{"compound": "La3Fe2Cu2Si4", "space_group": "Immm", "method": "r2SCAN", "stiffness coefficient c44 [GPa]": 54.7, "stiffness coefficient c55 [GPa]": 50.1, "stiffness coefficient c66 [GPa]": 62.1}
{"compound": "calcium nickel vanadium oxide (Ca₂NiVO₆)", "space_group": "P2₁/m, no. 11", "method": "r²SCAN+U", "stiffness coefficient c46 [GPa]": -0.5}
{"compound": "Sr-Ir-Sn compound SrIrSn", "space_group": "C2/m, no. 12", "method": "r2SCAN", "stiffness coefficient c46 [GPa]": 11.2}
{"compound": "ullmannite-type NiSbSe", "method": "r2SCAN", "stiffness coefficient c11 [GPa]": 179, "stiffness coefficient c12 [GPa]": 53.5, "stiffness coefficient c44 [GPa]": 47.3}
{"compound": "Ta2Al3", "space_group": "C2/m", "method": "r2SCAN", "stiffness coefficient c11 [GPa]": 296, "stiffness coefficient c12 [GPa]": 92.9, "stiffness coefficient c13 [GPa]": 67.2, "stiffness coefficient c22 [GPa]": 224, "stiffness coefficient c23 [GPa]": 138, "stiffness coefficient c33 [GPa]": 249}
{"compound": "GaCa₂SbO₆", "space_group": "P2₁/c, no. 14", "method": "r2SCAN", "stiffness coefficient c44 [GPa]": 117, "stiffness coefficient c55 [GPa]": 97.3, "stiffness coefficient c66 [GPa]": 76.5, "stiffness coefficient c15 [GPa]": 6.0, "stiffness coefficient c25 [GPa]": 4.7, "stiffness coefficient c35 [GPa]": -7.4}
{"compound": "Al₃Ir₂NiTiZr₂", "space_group": "Amm2, no. 38", "method": "r2SCAN", "stiffness coefficient c44 [GPa]": 81.2, "stiffness coefficient c55 [GPa]": 105, "stiffness coefficient c66 [GPa]": 112}
{"compound": "Sn₂GeSe₃", "space_group": "Immm, no. 71", "method": "r²SCAN+rVV10", "stiffness coefficient c11 [GPa]": 106, "stiffness coefficient c12 [GPa]": 10.0, "stiffness coefficient c13 [GPa]": 59.6, "stiffness coefficient c22 [GPa]": 153, "stiffness coefficient c23 [GPa]": 10.7, "stiffness coefficient c33 [GPa]": 105}
{"compound": "calcium silver nitride (Ca₁₉Ag₈N₇)", "space_group": "Fm-3m, no. 225", "method": "r2SCAN", "stiffness coefficient c11 [GPa]": 84.8, "stiffness coefficient c12 [GPa]": 29.2, "stiffness coefficient c44 [GPa]": 18.8}
{"compound": "Ti-Ag-Zn compound Ti₅AgZn₆", "space_group": "Immm, no. 71", "method": "r2SCAN", "stiffness coefficient c44 [GPa]": 91.0, "stiffness coefficient c55 [GPa]": 63.5, "stiffness coefficient c66 [GPa]": 101}
{"compound": "lanthanum scandium silicide (LaScSi)", "space_group": "I4/mmm, no. 139", "method": "r2SCAN", "stiffness coefficient c11 [GPa]": 118, "stiffness coefficient c12 [GPa]": 43.6, "stiffness coefficient c13 [GPa]": 34.3, "stiffness coefficient c33 [GPa]": 125, "stiffness coefficient c44 [GPa]": 36.9, "stiffness coefficient c66 [GPa]": 63.9}
{"compound": "UTl₂Te₂O₈", "space_group": "P-1, no. 2", "method": "r2SCAN", "stiffness coefficient c11 [GPa]": 39.1, "stiffness coefficient c12 [GPa]": 15.0, "stiffness coefficient c13 [GPa]": 11.6, "stiffness coefficient c22 [GPa]": 52.7, "stiffness coefficient c23 [GPa]": 13.1, "stiffness coefficient c33 [GPa]": 53.5}
{"compound": "C₈H₄K₂O₄", "space_group": "P2₁/c, no. 14", "method": "r²SCAN+rVV10", "stiffness coefficient c11 [GPa]": 89.1, "stiffness coefficient c12 [GPa]": 22.9, "stiffness coefficient c13 [GPa]": 25.1, "stiffness coefficient c22 [GPa]": 25.9, "stiffness coefficient c23 [GPa]": 17.7, "stiffness coefficient c33 [GPa]": 31.4}
{"compound": "barium tantalum sulfide (Ba₃Ta₂S₈)", "space_group": "P2/m, no. 10", "method": "r²SCAN+rVV10", "stiffness coefficient c46 [GPa]": 1.2}
{"compound": "nickel iron rhodium oxide (Ni₂FeRhO₆)", "space_group": "R3, no. 146", "method": "r²SCAN+U", "stiffness coefficient c15 [GPa]": 7.0}
{"compound": "SrMgCr(PO4)2", "space_group": "P-1", "method": "r²SCAN+U", "stiffness coefficient c45 [GPa]": 1.4, "stiffness coefficient c46 [GPa]": -0.3, "stiffness coefficient c56 [GPa]": 4.4}
{"compound": "FeB-type CuEu", "method": "r2SCAN", "stiffness coefficient c44 [GPa]": 22.3, "stiffness coefficient c55 [GPa]": 16.9, "stiffness coefficient c66 [GPa]": 21.2}
{"compound": "K₂HgCl₄·H₂O", "space_group": "Pbam, no. 55", "method": "r2SCAN", "stiffness coefficient c44 [GPa]": 8.1, "stiffness coefficient c55 [GPa]": 7.9, "stiffness coefficient c66 [GPa]": 10.0}
{"compound": "barium niobium oxide (Ba₃Nb₄O₁₂)", "space_group": "Im-3m, no. 229", "method": "r2SCAN", "stiffness coefficient c11 [GPa]": 380, "stiffness coefficient c12 [GPa]": 98.6, "stiffness coefficient c44 [GPa]": 99.7}
{"compound": "yttrium magnesium gallium sulfide (YMgGaS₄)", "space_group": "Imma, no. 74", "method": "r2SCAN", "stiffness coefficient c44 [GPa]": 41.5, "stiffness coefficient c55 [GPa]": 40.0, "stiffness coefficient c66 [GPa]": 28.5}
{"compound": "C₁₂H₁₀Cl₂N₂", "space_group": "P-1, no. 2", "method": "r²SCAN+rVV10", "stiffness coefficient c45 [GPa]": -2.2, "stiffness coefficient c46 [GPa]": 0.6, "stiffness coefficient c56 [GPa]": 0.6}
{"compound": "Ca-Y-Cu compound CaYCu₄", "space_group": "Imm2, no. 44", "method": "r2SCAN", "stiffness coefficient c44 [GPa]": 25.3, "stiffness coefficient c55 [GPa]": 38.2, "stiffness coefficient c66 [GPa]": 19.6}
{"compound": "barium magnesium manganese fluoride (Ba₂Mg₂MnF₁₀)", "space_group": "C2/m, no. 12", "method": "r²SCAN+U", "stiffness coefficient c44 [GPa]": 33.8, "stiffness coefficient c55 [GPa]": 17.8, "stiffness coefficient c66 [GPa]": 38.2, "stiffness coefficient c15 [GPa]": -4.1, "stiffness coefficient c25 [GPa]": 2.6, "stiffness coefficient c35 [GPa]": 9.4}
{"compound": "Ca-Ti-Pd compound CaTi₂Pd₉", "space_group": "P4/mmm, no. 123", "method": "r2SCAN", "stiffness coefficient c11 [GPa]": 213, "stiffness coefficient c12 [GPa]": 133, "stiffness coefficient c13 [GPa]": 122, "stiffness coefficient c33 [GPa]": 214, "stiffness coefficient c44 [GPa]": 80.8, "stiffness coefficient c66 [GPa]": 96.6}